Simulation summary

crystal	system	functional	remark	out-of-plane electric field E_film (negative if opposed to the polarization P) [MV/cm]
(001)-oriented polar orthorhombic ZrO2 film (space group Pca2_1) between two short-circuited NiAl(110) electrodes	8 cation planes thick, CsCl-type NiAl strained to fit the film, abrupt single-domain model, polarization counted from cubic fluorite	PBEsol on r²SCAN+rVV10 geometries	not checked against measurements; the electrode is strained by up to 7.8%; an electrode reconstructed	-2.0